Calculated properties

- triclinic C8H14O6Se2 [P-1]: HSE06+D3 volumetric mass density 2.140 g cm⁻³, average nearest-neighbor distance ⟨dNN⟩ 1.167 Å, unit cell dimension a 6.483 Å, lattice parameter b 6.760 Å, unit cell dimension c 7.213 Å, Se-site bond distance averaged over the first neighbor shell 1.686 Å